Computed values

r2SCAN with HSE06 band edges predicts that substitutional Nb on the W site (NbW) in scheelite calcium wolframate (remark: further charges may be stable) has a no. of unpaired e⁻ (charge +1) of 0.00, a no. of unpaired e⁻ (charge 0) of 1 and a no. of unpaired e⁻ (charge -1) of 0.00.
r2SCAN with HSE06 band edges predicts that a Rh interstitial (Rhᵢ) in ZnRh₂Se₄ (No. 227) (remark: further charges may be stable) has a no. of unpaired e⁻ (charge +2) of 1 and a no. of unpaired e⁻ (charge 0) of 1.
r2SCAN with HSE06 band edges predicts that a Mg antisite on the Si site (MgSi) in magnesium metasilicate (MgSiO₃) (No. 61) (Wyck. 8c, x/a = 0.2, y/b = 0.03, z/c = 0.84) has a no. of unpaired e⁻ (charge +1) of 1, a no. of unpaired e⁻ (charge 0) of 0.00, a no. of unpaired e⁻ (charge -1) of 1 and a no. of unpaired e⁻ (charge -2) of 0.00.
r2SCAN with HSE06 band edges gives a La monovacancy (VLa) in weberite-type La₃TaO₇ (No. 63) (site at 0 0 0, multiplicity 4, Wyckoff letter a) (remark: By its imaginary polar vibration the perfect crystal would distort at 0 K, and these numbers are for the undistorted form) a no. of unpaired e⁻ (charge +3) of 0.00, a no. of unpaired e⁻ (charge +2) of 1, a no. of unpaired e⁻ (charge +1) of 0.00, a no. of unpaired e⁻ (charge 0) of 1, a no. of unpaired e⁻ (charge -1) of 0.00 and a no. of unpaired e⁻ (charge -3) of 0.00.
r2SCAN+rVV10 with HSE06 band edges predicts that substitutional Ta on the Hf site (TaHf) in hafnium(IV) sulfide (HfS₂) (No. 194) (remark: further charges may be stable) has a no. of unpaired e⁻ (charge +1) of 0.00 and a no. of unpaired e⁻ (charge 0) of 1.
r2SCAN with HSE06 band edges predicts that As on Ge's site in chalcopyrite ZnGeAs2 (I-42d) has a no. of unpaired e⁻ (charge +1) of 0.00 and a no. of unpaired e⁻ (charge 0) of 1.
r2SCAN with HSE06 band edges predicts that Se on Cd's site in CdZn3Se4 (P-43m) (remark: further charges may be stable) has a no. of unpaired e⁻ (charge +2) of 0.00, a no. of unpaired e⁻ (charge +1) of 1, a no. of unpaired e⁻ (charge 0) of 0.00 and a no. of unpaired e⁻ (charge -2) of 0.00.
r2SCAN+rVV10 with HSE06 band edges predicts that substitutional F on the Se site (FSe) in palladium diselenide (PdSe₂) (No. 14) (remark: further charges may be stable) has a no. of unpaired e⁻ (charge 0) of 1 and a no. of unpaired e⁻ (charge -1) of 0.00.
r2SCAN+rVV10 with HSE06 band edges predicts that Zn vacancy in Cd4ZnTe5 (R3m) has a no. of unpaired e⁻ (charge +2) of 0.00, a no. of unpaired e⁻ (charge 0) of 0.00, a no. of unpaired e⁻ (charge -1) of 1 and a no. of unpaired e⁻ (charge -2) of 0.00.
r2SCAN with HSE06 band edges predicts that Li on Sr's site in alpha-SrCN2 (Pnma) (remark: further charges may be stable) has a no. of unpaired e⁻ (charge 0) of 1 and a no. of unpaired e⁻ (charge -1) of 0.00.
r2SCAN with HSE06 band edges gives Sn vacancy in La3Ga5SnO14 (P321) (remark: By its imaginary polar vibration the perfect crystal would distort at 0 K, and these numbers are for the undistorted form) a no. of unpaired e⁻ (charge +2) of 0.00, a no. of unpaired e⁻ (charge +1) of 1, a no. of unpaired e⁻ (charge 0) of 0.00, a no. of unpaired e⁻ (charge -1) of 1, a no. of unpaired e⁻ (charge -2) of 0.00 and a no. of unpaired e⁻ (charge -4) of 0.00.
r2SCAN with HSE06 band edges predicts that Sc on Al's site in alpha-Al2O3 (R-3c) has a no. of unpaired e⁻ (charge 0) of 0.00 and a no. of unpaired e⁻ (charge -1) of 1.
r2SCAN+rVV10 with HSE06 band edges predicts that In on Ba's site in Ba4In2Te2Se5 (P4/mbm) (site 4g at 0.15 0.66 0) has a no. of unpaired e⁻ (charge +1) of 0.00, a no. of unpaired e⁻ (charge 0) of 1 and a no. of unpaired e⁻ (charge -1) of 0.00.
r2SCAN with HSE06 band edges gives a Ge monovacancy (VGe) in BeZnGe₂As₄ (No. 82) (2b (0, 0, 0.5)) (remark: further charges may be stable) a no. of unpaired e⁻ (charge 0) of 0.00 and a no. of unpaired e⁻ (charge -3) of 1.
r2SCAN with HSE06 band edges predicts that a Si monovacancy (VSi) in wollastonite (monocalcium silicate) (No. 2) (Wyckoff position 2i (0.23, 0.55, 0.32)) (remark: further charges may be stable) has a no. of unpaired e⁻ (charge -4) of 0.00.
r2SCAN with HSE06 band edges predicts that substitutional N on the Se site (NSe) in AgCuAl₂Se₄ (No. 121) (remark: further charges may be stable) has a no. of unpaired e⁻ (charge 0) of 1 and a no. of unpaired e⁻ (charge -1) of 0.00.
r2SCAN+rVV10 with HSE06 band edges gives a Se monovacancy (VSe) in WMoTe₂Se₂ (No. 187) (remark: further charges may be stable) a no. of unpaired e⁻ (charge 0) of 0.00 and a no. of unpaired e⁻ (charge -1) of 1.
r2SCAN with HSE06 band edges gives Cr on Zn's site in La3ZnAlS7 (P63) (remark: further charges may be stable) a no. of unpaired e⁻ (charge +1) of 3, a no. of unpaired e⁻ (charge -1) of 5 and a no. of unpaired e⁻ (charge -2) of 4.
r2SCAN with HSE06 band edges gives an Y antisite on the Sr site (YSr) in strontium yttrate (SrY₂O₄) (No. 227) (remark: further charges may be stable) a no. of unpaired e⁻ (charge +1) of 0.00 and a no. of unpaired e⁻ (charge 0) of 1.
r2SCAN with HSE06 band edges gives Sn vacancy in Ba3Sn2O7 (I4/mmm) a no. of unpaired e⁻ (charge -4) of 0.00.
r2SCAN with HSE06 band edges predicts that Ce on Sr's site in tetragonal SrHfO3 (I4/mcm) (remark: The perfect crystal gains by a distortion that a defect or a carrier set off in another calculation, so it is probably unstable at 0 K, and these numbers are for the undistorted form) has a no. of unpaired e⁻ (charge +2) of 0.00, a no. of unpaired e⁻ (charge +1) of 1 and a no. of unpaired e⁻ (charge 0) of 2.
r2SCAN with HSE06 band edges gives an Ir monovacancy (VIr) in diiridium trisulfide (Ir₂S₃) (No. 60) (remark: further charges may be stable) a no. of unpaired e⁻ (charge -2) of 1 and a no. of unpaired e⁻ (charge -3) of 0.00.
r2SCAN with HSE06 band edges predicts that a Si monovacancy (VSi) in Ca₂TiSnSi₂O₁₀ (No. 2) (remark: further charges may be stable) has a no. of unpaired e⁻ (charge -4) of 0.00.
r2SCAN with HSE06 band edges predicts that a Cd monovacancy (VCd) in zinc-blende cadmium monosulfide (No. 216) (remark: further charges may be stable) has a no. of unpaired e⁻ (charge +4) of 0.00, a no. of unpaired e⁻ (charge +2) of 0.00, a no. of unpaired e⁻ (charge -1) of 1 and a no. of unpaired e⁻ (charge -2) of 0.00.
r2SCAN+rVV10 with HSE06 band edges gives Si vacancy in Ba13Sn8Si6As22 (I-42m) (site 4d at 0 0.5 0.25) (remark: further charges may be stable) a no. of unpaired e⁻ (charge +2) of 0.00, a no. of unpaired e⁻ (charge +1) of 1, a no. of unpaired e⁻ (charge -2) of 0.00 and a no. of unpaired e⁻ (charge -4) of 0.00.
r2SCAN with HSE06 band edges predicts that substitutional Al on the Hf site (AlHf) in Ca₂HfO₄ (No. 55) has a no. of unpaired e⁻ (charge +1) of 0.00, a no. of unpaired e⁻ (charge 0) of 1 and a no. of unpaired e⁻ (charge -1) of 0.00.
r2SCAN with HSE06 band edges predicts that substitutional Sb on the Sn site (SbSn) in Ca₂PtSnO₆ (No. 14) has a no. of unpaired e⁻ (charge +1) of 0.00, a no. of unpaired e⁻ (charge 0) of 1 and a no. of unpaired e⁻ (charge -1) of 0.00.
r2SCAN+rVV10 with HSE06 band edges gives interstitial H in 3R-MoSeS (R3m) (remark: further charges may be stable) a no. of unpaired e⁻ (charge +1) of 0.00 and a no. of unpaired e⁻ (charge 0) of 1.
r2SCAN+rVV10 with HSE06 band edges gives Ga on Ge's site in Ge4SeS3 (P-1) (site 2i at 0.38 0.25 0.88) a no. of unpaired e⁻ (charge 0) of 1 and a no. of unpaired e⁻ (charge -1) of 0.00.
r2SCAN with HSE06 band edges predicts that substitutional N on the Se site (NSe) in BaSrZn₂O₂Se₂ (No. 156) (Wyckoff site 1b, x = 1/3, y = 2/3, z = 0.21) has a no. of unpaired e⁻ (charge 0) of 1 and a no. of unpaired e⁻ (charge -1) of 0.00.
r2SCAN+rVV10 with HSE06 band edges gives substitutional Al on the Mg site (AlMg) in SrMg₂Bi₂ (No. 164) a no. of unpaired e⁻ (charge +1) of 0.00 and a no. of unpaired e⁻ (charge 0) of 1.
r2SCAN+rVV10 with HSE06 band edges predicts that substitutional Ba on the Rb site (BaRb) in Rb₂Pt₃S₄ (No. 69) (remark: further charges may be stable) has a no. of unpaired e⁻ (charge +1) of 0.00 and a no. of unpaired e⁻ (charge 0) of 1.